DFT results

HfVSe$_{4}$ (hafnium vanadium selenide) in No. 7, -0.75% biaxial strain parallel to (001) by DFT (LDA) → total magnetic moment per atom 0.17 Bohr magnetons per atom
CSi$_{5}$ in No. 164 by DFT-PBEsol → crystallographic density D$_{x}$ 2.563 g/cc, mean nearest-neighbor separation 2.120 angstrom, lattice parameter a 3.552 angstrom, lattice constant c 18.08 angstrom, avg. NN distance at the C site (4 neighbors) 2.064 angstrom
AlB2-type CaSi2 in P6/mmm by DFT-PBE (remark: doubtful: it includes the strain energy of another functional's geometry) → energy difference ΔE with respect to the R$\bar{3}$m phase 81.77 meV atom⁻¹
titanium aluminum carbide 312 MAX phase, -3% biaxial (0001) strain at constant perpendicular cell length by DFT-r2SCAN → E(ε) − E(0) 35.16 meV atom⁻¹, average of the two in-plane principal stresses (tension taken as positive) -15.60 GPa